We ran GGA-PBEsol on Sb substituting for Zn (site 2 of 6) in MgZn6Se5Te2 (space group R3m) (1 in 18) (remark: doubtful: the moment doesn't fit the electron count, so bands are partly filled on this k-mesh) and found that its net μ_spin per cell is 0.778 μB and its largest atomic spin magnetic moment is 0.260 μB.
We ran BEEF-vdW on Fe substituting for Ga in SC16 GaAs (space group Pa-3) (1 in 16) (remark: doubtful: the moment doesn't fit the electron count, so bands are partly filled on this k-mesh) and found that its net μ_spin per cell is 4.392 μB and its largest atomic spin magnetic moment is 3.169 μB.
We ran CAM-B3LYP on substitutional vanadium on the tungsten site (site 2 of 2) in CuBiW2O8 (space group No. 1) (1 in every 8 substituted) and found that its net μ_spin per cell is 1 μB and its largest atomic spin magnetic moment is 0.414 μB.
We ran GGA-PBEsol on the neutral potassium vacancy (V_K) in K2NaIrCl6 (space group No. 87) (30-atom host supercell) and found that its net μ_spin per cell is 1.001 μB and its largest atomic spin magnetic moment is 0.268 μB.
When substitutional silicon on the cobalt site (Si_Co) in L10 CoPt (space group No. 123) (1 in every 16 substituted) is calculated with GGA-PBEsol (remark: doubtful), the net μ_spin per cell is 33.01 μB.
When substitutional cadmium on the gallium site (Cd_Ga) (4-fold site) in ordered Mg0.5Zn0.5Ga2O4 (space group No. 12) (1 in every 8 substituted) is calculated with r2SCAN meta-GGA, the net μ_spin per cell is 1 μB and the largest atomic spin magnetic moment is 0.257 μB.
When substitutional germanium on the silicon site (Ge_Si) in Sc3MnAl3Si2 (space group No. 157) (1 in every 6 substituted) is calculated with r2SCAN meta-GGA (remark: not the ground state), the net μ_spin per cell is 5.347 μB.
We ran r2SCAN meta-GGA on substitutional magnesium on the germanium site (Mg_Ge) in rutile germanium(IV) oxide (space group No. 136) (1 in every 8 substituted) (remark: doubtful: the moment doesn't fit the electron count, so bands are partly filled on this k-mesh) and found that its net μ_spin per cell is 1.656 μB and its largest atomic spin magnetic moment is 0.206 μB.